With DFT-r2SCAN, we obtain for Nb8Pt (space group I4/mmm, #139) a reflectance at a wavelength of 450 nm of 57 %, a reflectance at a wavelength of 550 nm of 63 %, a reflectance at a wavelength of 633 nm of 67 % and a reflectance at a wavelength of 650 nm of 67 %.